DFT results

amorphous InGaO_x (In/Ga = 1/5), O atom (bonded to 3 Ga; 2.91 Å from the defect) at an O vacancy holding one H (charge +1; as H on metal; the missing O was bonded to 1 In and 2 Ga; nearest metals Ga at 1.8 Å, In at 2.2 Å, Ga at 2.3 Å, Ga at 3.4 Å and Ga at 3.7 Å)
functional: LAK on r2SCAN geometries
remark: such values missed their lab check; a learned potential made the glass
quadrupole coupling C_Q of ¹⁷O: 6.29 MHz

amorphous 5:1:6 indium-gallium-zinc oxide, O atom (bonded to 3 In and 1 Zn; 2.67 Å from the defect) at an O vacancy holding one H (charge +1; as H on metal; the missing O was bonded to 1 In and 3 Zn; nearest metals Zn at 1.8 Å, In at 2.1 Å, Zn at 2.4 Å, Zn at 2.4 Å and In at 3.6 Å)
functional: HSE06 on r2SCAN geometries
remark: such values missed their lab check; a learned potential made the glass; the sign means little, as η is near 1
quadrupole coupling C_Q of ¹⁷O: 1.45 MHz

a-InGaZnO4 obtained at a quenching rate of 3 K ps⁻¹, O atom (bonded to 2 Ga and 1 Zn; 2.78 Å from the defect) at an O vacancy holding one H (charge +1; as H on metal; the missing O was bonded to 2 Ga and 2 Zn; nearest metals Zn at 1.6 Å, Zn at 2.2 Å, Ga at 2.3 Å, Ga at 2.6 Å and Ga at 3.5 Å)
functional: DFT (r2SCAN)
remark: such values missed their lab check; a learned potential made the glass
quadrupole coupling C_Q of ¹⁷O: 4.75 MHz
field-gradient asymmetry η: 0.63

amorphous 1:3:6 indium-gallium-zinc oxide, O atom (bonded to 2 In and 2 Zn at 1.95 to 2.22 Å), defect-free, quenched sample 4
functional: r2SCAN with semicore states
remark: such values missed their lab check; a learned potential made the glass
quadrupole coupling C_Q of ¹⁷O: 1.98 MHz

amorphous 1:1:2 indium-gallium-zinc oxide, O atom (bonded to 3 Zn at 1.90 to 1.94 Å), defect-free, quenched sample 2
functional: HSE06 on r2SCAN geometries
remark: such values missed their lab check; a learned potential made the glass
quadrupole coupling C_Q of ¹⁷O: 3.91 MHz

amorphous 3:2:1 indium-gallium-zinc oxide, O atom (bonded to 3 Ga; 3.71 Å from the defect) at an O vacancy (charge +2; the missing O was bonded to 4 In; nearest metals In at 2.4 Å, In at 2.6 Å, In at 2.6 Å, In at 2.7 Å and Ga at 3.8 Å)
functional: HSE06 on r2SCAN geometries
remark: such values missed their lab check; a learned potential made the glass
quadrupole coupling C_Q of ¹⁷O: 5.78 MHz

amorphous InGaO_x (In/Ga = 3/1), O atom (of a hydroxyl; neighbours In at 2.23 Å (which has 6 O), In at 2.25 Å (6 O), In at 2.36 Å (6 O); H at 0.989 Å; 0.99 Å from the defect) at interstitial H (charge +1; as a hydroxyl; nearest metals In at 2.6 Å, In at 2.7 Å, In at 2.8 Å, In at 2.9 Å and In at 3.0 Å)
functional: HSE06 on r2SCAN geometries
remark: such values missed their lab check; a learned potential made the glass; includes a lasting rearrangement of the glass
quadrupole coupling C_Q of ¹⁷O: -5.34 MHz
field-gradient asymmetry η: 0.24

amorphous InZnO_x (In/Zn = 1/1), O atom (bonded to 4 In; 3.69 Å from the defect) at an O vacancy holding two H (charge +2; as one H on metal and a hydroxyl; the missing O was bonded to 3 In and 1 Zn; nearest metals Zn at 1.9 Å, In at 2.2 Å, In at 2.2 Å, In at 2.7 Å and Zn at 3.3 Å)
functional: HSE06 on r2SCAN geometries
remark: such values missed their lab check; a learned potential made the glass; the structure isn't a minimum in HSE06
quadrupole coupling C_Q of ¹⁷O: 6.59 MHz

amorphous In-Ga-Zn oxide (In:Ga:Zn = 10:1:1), O atom (bonded to 3 In; 3.20 Å from the defect) at an O vacancy (charge +2; the missing O was bonded to 3 In; nearest metals In at 2.1 Å, In at 2.3 Å, In at 2.5 Å, In at 2.9 Å and In at 3.4 Å)
functional: DFT (r2SCAN)
remark: such values missed their lab check; a learned potential made the glass
quadrupole coupling C_Q of ¹⁷O: 5.84 MHz
field-gradient asymmetry η: 0.78

amorphous InGaO_x (In/Ga = 1/1), O atom (neighbours Ga at 1.89 Å (which has 4 O), Ga at 1.92 Å (5 O), Ga at 2.08 Å (5 O), In at 2.30 Å (6 O); 2.45 Å from the defect) at an O vacancy holding two H (charge 0; as two H on metals; the missing O was bonded to 1 In and 2 Ga; nearest metals Ga at 1.9 Å, Ga at 2.0 Å, In at 2.2 Å, In at 3.2 Å and Ga at 3.2 Å)
functional: LAK on r2SCAN geometries
remark: such values missed their lab check; a learned potential made the glass; the sign means little, as η is near 1
quadrupole coupling C_Q of ¹⁷O: -2.87 MHz
field-gradient asymmetry η: 0.92

amorphous In-Zn oxide (In:Zn = 1:2), O atom (bonded to 4 Zn; to 2 In and 3 Zn without the defect; 3.83 Å from the defect) at an O vacancy (charge 0; the missing O was bonded to 4 In; nearest metals In at 1.7 Å, In at 1.8 Å, In at 2.5 Å, Zn at 2.9 Å and In at 2.9 Å)
functional: DFT (r2SCAN)
remark: such values missed their lab check; a learned potential made the glass; includes a lasting rearrangement of the glass
quadrupole coupling C_Q of ¹⁷O: 2.23 MHz
field-gradient asymmetry η: 0.75

amorphous In-Ga-Zn oxide (In:Ga:Zn = 2:1:1), O atom (bonded to 3 In and 1 Zn; 3.52 Å from the defect) at an O vacancy (charge +2; the missing O was bonded to 1 In and 2 Ga; nearest metals In at 2.0 Å, Ga at 2.6 Å, Ga at 2.7 Å, Zn at 3.1 Å and Zn at 3.3 Å)
functional: HSE06 on r2SCAN geometries
remark: such values missed their lab check; a learned potential made the glass
quadrupole coupling C_Q of ¹⁷O: 1.67 MHz

amorphous In-Ga-Zn oxide (In:Ga:Zn = 1:1:4), O atom (bonded to 2 In and 2 Zn; 3.72 Å from the defect) at interstitial H (charge -1; as a hydroxyl; nearest metals Ga at 2.5 Å, Zn at 2.6 Å, Zn at 2.6 Å, In at 2.6 Å and Zn at 2.7 Å)
functional: HSE06 on r2SCAN geometries
remark: such values missed their lab check; a learned potential made the glass; it may ionize in a larger cell; metals trap two of the electrons, and in HSE06 such forms are almost never as stable as charge +1
quadrupole coupling C_Q of ¹⁷O: -3.27 MHz

amorphous InZnO_x (In/Zn = 1/5), O atom (bonded to 4 Zn; 3.96 Å from the defect) at an O vacancy holding one H (charge -1; as H on metal; the missing O was bonded to 4 Zn; nearest metals Zn at 1.8 Å, Zn at 1.9 Å, Zn at 2.2 Å, Zn at 2.8 Å and Zn at 3.4 Å)
functional: HSE06 on r2SCAN geometries
remark: such values missed their lab check; a learned potential made the glass; it may ionize in a larger cell; metals trap two of the electrons, and in HSE06 such forms are almost never as stable as charge +1
quadrupole coupling C_Q of ¹⁷O: -2.14 MHz

amorphous InGaO_x (In/Ga = 1/2), O atom (bonded to 3 Ga at 1.86 to 1.94 Å), defect-free, quenched sample 2
functional: HSE06 on r2SCAN geometries
remark: such values missed their lab check; a learned potential made the glass
quadrupole coupling C_Q of ¹⁷O: 5.45 MHz

amorphous Ga-Zn oxide (Ga:Zn = 1:1), O atom (bonded to 3 Ga; 3.19 Å from the defect) at an O vacancy holding two H (charge +2; as one H on metal and a hydroxyl; the missing O was bonded to 2 Ga and 1 Zn; nearest metals Ga at 1.7 Å, Ga at 2.1 Å, Zn at 2.2 Å, Zn at 3.3 Å and Zn at 3.5 Å)
functional: DFT (r2SCAN)
remark: such values missed their lab check; a learned potential made the glass
quadrupole coupling C_Q of ¹⁷O: 5.34 MHz
field-gradient asymmetry η: 0.50

amorphous In-Ga-Zn oxide (In:Ga:Zn = 5:1:3), O atom (bonded to 1 In, 1 Ga and 1 Zn; 3.92 Å from the defect) at interstitial H (charge +1; as a hydroxyl; nearest metals Ga at 2.4 Å, Zn at 2.5 Å, Zn at 2.6 Å, Zn at 3.1 Å and Ga at 3.2 Å)
functional: HSE06 on r2SCAN geometries
remark: such values missed their lab check; a learned potential made the glass; includes a lasting rearrangement of the glass
quadrupole coupling C_Q of ¹⁷O: 5.07 MHz

amorphous 2:2:1 indium-gallium-zinc oxide, O atom (bonded to 2 In and 2 Ga at 1.82 to 2.59 Å), defect-free, quenched sample 8
functional: r2SCAN with semicore states
remark: such values missed their lab check; a learned potential made the glass
quadrupole coupling C_Q of ¹⁷O: 3.41 MHz

amorphous 1:4:1 indium-gallium-zinc oxide, O atom (bonded to 4 Ga; 2.56 Å from the defect) at an O vacancy (charge +2; the missing O was bonded to 1 In and 2 Ga; nearest metals Ga at 2.1 Å, Ga at 2.3 Å, Ga at 2.5 Å, In at 2.9 Å and Ga at 2.9 Å)
functional: LAK on r2SCAN geometries
remark: such values missed their lab check; a learned potential made the glass
quadrupole coupling C_Q of ¹⁷O: -2.14 MHz

amorphous 1:3:2 indium-gallium-zinc oxide, O atom (bonded to 2 Ga and 1 Zn; 3.65 Å from the defect) (the higher in coupling of 2 such) at interstitial H (charge -1; as H on metal; nearest metals Ga at 1.6 Å, Ga at 2.4 Å, Zn at 2.4 Å, Ga at 2.8 Å and Zn at 2.9 Å)
functional: DFT (r2SCAN)
remark: such values missed their lab check; a learned potential made the glass; usually not the lowest form at this charge; includes a lasting rearrangement of the glass
quadrupole coupling C_Q of ¹⁷O: 5.62 MHz
field-gradient asymmetry η: 0.22